| Compound | System | Functional | Remark | IR intensity per cell with the field normal to the surface [km/mol] |
|---|---|---|---|---|
| α-cristobalite SiO2(101) slab bearing 4.9 single silanols (≡Si-OH) per square nanometer of surface | band of the O-H stretch of hydrogen-bonded OH bonded to Si (the higher in wavenumber of 2 such; one mode per cell) at the reacting site after the step O-H* + Hf(OiPr)4 → O-Hf(OiPr)3* + iPrOH, 1.6 nm² cell | r2SCAN+rVV10 | not checked against measurements; the product may have lower forms | 200 |
| otherwise H-covered Si(110) | band of the Si-H stretch of SiH bonded to three Si (2 modes per cell) at the reacting site after the step PH3(g) → PH2* + H* (at two bonded surface atoms (bare Ge and bare Ge)), 1.3 nm² cell | DFT-PBEsol | not checked against measurements; the product may have lower forms | 15 |